{"formula": "Ag4 Ge2 Si2 Y3", "sg": "Immm", "xc": "r2SCAN", "calculated band gap [eV]": 0.00}
{"formula": "V4MoFe", "sg": "P4/mmm", "xc": "r2SCAN", "calculated band gap [eV]": 0.00}